Compound	Symmetry	Case	Functional	Result
SnBiSbSe₄	R3m	neutral v_Sb, relative to the pure elements, supercell of 28 atoms	rev-vdW-DF2	formation energy E_f 1.36 eV
Sr4PdPb	Pmn21	(100) surface, 5.3 Å film	PET-OMAD-S (machine-learned potential)	surface formation energy 0.26 J m⁻²
FeNi₂	I4/mmm	(110) slab, 7.1-Å-thick slab	DFT (PBE)	mean NN distance 2.461 Å; height difference between the highest and lowest nuclei in the film 5.351 Å; closest atom–atom distance 2.454 Å
In₃PAs₂	P3m1	(11-20) slab, 4.2-Å-thick slab	SevenNet-l3i5 (machine-learned potential)	surface formation energy 0.40 J m⁻²
ordered Sb₂S₁.₅Te₁.₅	Cm	ultrathin sheet, 1L nanosheet	PBE+D3(BJ)	cleaving energy 0.38 J m⁻²
ordered Ta₀.₅Nb₀.₅P	Cm	(010) slab, 8.3-Å-thick slab	DFT (PBE)	electron work function 4.64 eV
LuReNiAl	F-43m	neutral Al vacancy, 32-atom cell, from the pure elements	PET-OMat-S (machine-learned potential)	formation energy E_f 4.58 eV
ZrTiSi2	P21/m	(100) surface, 5.1 Å film	DFT (PBEsol)	mean NN distance 2.578 Å; height difference between the highest and lowest nuclei in the film 3.634 Å; closest atom–atom distance 2.550 Å